Simulation summary

Compound	System	Method	Remark	Zero-point correction to the forward barrier (with hydrogen) [eV]	Zero-point correction to the forward barrier (with deuterium) [eV]	Zero-point correction to the reverse barrier (with hydrogen) [eV]	Zero-point correction to the reverse barrier (with deuterium) [eV]	Zero-point correction to the reaction energy (with hydrogen) [eV]	Zero-point correction to the reaction energy (with deuterium) [eV]
an O vacancy near the interface of HfO2 on Si(001)	1.1 Å into the amorphous HfO2 from interface 1, the upper (001) face of Si against HfO2, total charge +2, reaction: H in the O vacancy + H on a nearby anion → the vacancy + H2	DFT (r2SCAN)	one path at one site in one model; the H2 is bound to the site; the end is hardly a minimum; only H's modes are counted, with one too many at the saddle; not checked against measurements	-0.106	-0.075	-0.003	-0.002	-0.103	-0.073
•C≡C3 dangling-bond defect centered on a top-layer Si site near the SiO$_{2}$/4H-SiC{0001} interface (model 4)	0.9 Å into the 4H-SiC from interface 1, the Si face, (0001), of 4H-SiC against SiO2, total charge 0, reaction: C-H + NH3 → C-NH2 + H2	DFT (r2SCAN)	one path at one site in one model; the bonds that change differ from those named; only H's modes are counted; not checked against measurements	-0.311	-0.220	-0.019	-0.013	-0.292	-0.206
a regular O atom near the interface of SiO2 on Si(110)	0.6 Å into the amorphous SiO2 from interface 2, total charge +1, reaction: H in a bond of the channel → H on the interface's O	DFT (r2SCAN)	one path at one site in one model; may include a change elsewhere in the stack; only H's modes are counted; not checked against measurements	-0.082	-0.058	-0.181	-0.128	0.099	0.070